Computed values

compound, symmetry, system, theory, remark, result, observed
tetragonal Ru2Si3, -, under uniaxial strain of -3% in the [001] direction, PBEsol, -, strain-induced change in total energy 11.06 meV atom⁻¹; uniaxial stress (tension positive) -8.641 GPa, -
CrReS6, P4/m, -, PBE, -, average volume per atom 19.5 A^3/atom, -
NiSe, F-43m, -, MACE-MPA-0 (machine-learned potential), -, formation energy from the elements -0.22 eV per atom, NiSe (phase not stated): formation enthalpy = -14.1 kcal/mol (298 K)
C6Li, P6/mmm, under biaxial strain of -1.5% in the (0001) plane, PET-OMAD-S (machine-learned potential), -, average volume per atom 8.2 A^3/atom, -
HLiS, Pmc21, -, MS2, doubtful: it includes the strain energy of another functional's geometry, formation energy from the elements -0.86 eV per atom, HLiS (phase not stated): formation enthalpy = -254.4 kJ/mol
YSc4AlN6, P4mm, +1% biaxial strain in the (001) plane, PBEsol, -, average volume per atom 11.5 A^3/atom, -
FeSi, Pm-3m, -, LDA, doubtful: it includes the strain energy of another functional's geometry, formation energy from the elements -0.52 eV per atom, FeSi (P213): formation enthalpy = -78.5 kJ/mol (298 K)
AgAuBi2K4, C2/m, -, r2SCAN, -, min. Au–1NN distance 2.763 Å; maximum first-shell bond length around gold 2.763 Å, -
S6W2Zr, P3m1, under biaxial strain of -0.5% in the (0001) plane, PBE+D3(BJ), -, out-of-plane strain ε_⊥ for the (0001) orientation 0.185 %, -
Co4Fe2InSb, R-3m, -, PBE, -, average volume per atom 13.5 A^3/atom, -
OSn, Pmn21, -, rSCAN, -, calculated E_g 1.58 eV, "OSn (P4/nmm): band gap = 0.7 eV (indirect, approximate)"
CdPTe3, C2/m, under biaxial strain of +2.4% in the (001) plane, PBE+D3(BJ), -, harmonic mean of the directional hole effective masses 0.426 m_e; strain-induced change in total energy 7.485 meV atom⁻¹; mean in-plane stress σ_∥ (positive = tensile) 1.682 GPa, -
Mo2Se3Te, P3m1, under biaxial strain of -2.25% in the (0001) plane, MACE-MPA-0+D3(BJ) (machine-learned potential), -, strain-induced change in total energy 11.51 meV atom⁻¹; mean in-plane stress σ_∥ (positive = tensile) -4.058 GPa, -
ZrPCl, P-4m2, at 1 GPa, MACE-MPA-0 (machine-learned potential), -, average volume per atom 22.6 A^3/atom, -
HfN2Zr, P4/mmm, under uniaxial strain of -1.5% in the [110] direction, PBE, -, electronic DOS in a window of about ±0.2 eV centered on the Fermi energy 0.317 states/eV per atom; ⟨v_F⟩ 9.828 10⁵ m/s; strain-induced change in total energy 4.688 meV atom⁻¹; uniaxial stress (tension positive) -8.351 GPa, -
InGaAl2O6, Cm, -, PBE, -, formation energy from the elements -2.22 eV per atom, -
wurtzite MgTe, P63mc, "+2.4% biaxial strain in the (11-20) plane, other dimensions held", GW (G0W0 from PBE), -, calculated E_g 3.25 eV, "unstrained MgTe (β, wurtzite, P63mc): band gap = 3.49 eV (direct)"
Ga3AlN2P2, Cmm2, +3.6% biaxial strain in the (001) plane, PBEsol, -, average volume per atom 15.7 A^3/atom, -
AlN2Sc, R-3m, -, LDA, -, average volume per atom 9.5 A^3/atom, -
Hf2O8TiZr, I-4, under biaxial strain of +2.4% in the (100) plane, HSE06, -, calculated lowest direct band-gap energy E_dir 5.297 eV, -
O8Ti3V, C222, -, PBE, -, largest local magnetic moment (spin contribution) 0.721 Bohr magnetons, -
HfO4Zr, Pc, under biaxial strain of -3% in the (001) plane, PBE, -, a-axis lattice constant 5.011 Å; b 5.061 Å; c lattice constant 5.489 Å; mass density 8.048 g cm⁻³; average distance from each atom to its closest neighbor 2.044 Å; min. Zr–1NN distance 2.008 Å, -
N2NbTa, C2/m, under biaxial strain of +1.5% in the (001) plane, PBE, -, average volume per atom 11.0 A^3/atom, -
NbPt3, Pm-3m, -, MACE-MPA-0 (machine-learned potential), -, longitudinal sound speed in the polycrystalline material 4.344 km s⁻¹; transverse sound velocity v_t of the polycrystalline aggregate 2.072 km s⁻¹; Debye temperature from elastic wave velocities 275.4 K, -
GaNi5Zn4, P4/m, under uniaxial strain of -2.4% in the [001] direction, PBE, -, electronic DOS in a window of about ±0.2 eV centered on the Fermi energy 0.465 states/eV per atom; strain-induced change in total energy 2.002 meV atom⁻¹; uniaxial stress (tension positive) -2.491 GPa, -
Al2GaO6Y, R32, "ordering with R3 symmetry, 75% of pairs unlike", PBEsol, doubtful: it includes the strain energy of another functional's geometry, formation energy from the elements -2.83 eV per atom, -
Al2PbSe6Zr, I-42m, -, SevenNet-0 (machine-learned potential), -, minimum optical phonon frequency ω_min at the Γ point (imaginary modes negative) -124.2 cm^-1, -
BaMgSi, P4/nmm, -, PET-OMAD-S (machine-learned potential), -, formation energy from the elements -0.41 eV per atom, -
AuCuSn2, P-3m1, under uniaxial strain of +3.6% in the [0001] direction, PET-OMat-S (machine-learned potential), -, average volume per atom 21.7 A^3/atom, -
NbSi6Ta2, C222, "under biaxial strain of +2% in the (001) plane, other dimensions fixed", PBE, "doubtful: the average over energy may be far from the value at the Fermi level itself, and can even change the other way", electronic DOS in a window of about ±0.2 eV centered on the Fermi energy 0.362 states/eV per atom, -
CdSe2Te2Zn3, Pm, -, r2SCAN, -, "a-axis lattice constant 5.965 Å; b 4.226 Å; c lattice constant 8.551 Å; mass density 5.559 g cm⁻³; average distance from each atom to its closest neighbor 2.535 Å; ∠(a, c) of the conventional cell 90.25 degrees", -
AlGaN6Y4, Cm, -, SevenNet-l3i5 (machine-learned potential), -, average volume per atom 15.6 A^3/atom, -